Simulation summary

According to r2SCAN on r2SCAN+rVV10 geometries, an O atom (in a molecule with no bond to the surface; bonded to H and C; accepting an H bond from O, donating an H bond to O) of intact adsorbed 2,2,6,6-tetramethyl-3,5-heptanedione (enol) on (101) surface of α-cristobalite SiO2 with a single-silanol density of 4.9 nm⁻² (adsorbed at an areal density of 0.61/nm²) has a Q_Bader of O (ground state) of -1.24 e, a final-state partial charge on O from Bader analysis, including the charge of the core hole of -0.74 e and an adsorbate's uptake of Bader electrons in response to core ionisation (overstates the charge transfer) of 0.07.

At the r2SCAN on r2SCAN+rVV10 geometries level, a surface O atom (bonded to 3 Hf, and to Ru of the adsorbate; 1.3 Å below the adsorbate-free surface's top heavy atom) beside intact adsorbed RuO4 on OH-terminated m-HfO2(-111) (terminal OH: 2.3 nm⁻², bridging OH: 2.3 nm⁻²) (adsorbed at an areal density of 0.76/nm²) shows a Q_Bader of O (ground state) of -1.18 e and a final-state partial charge on O from Bader analysis, including the charge of the core hole of -0.79 e.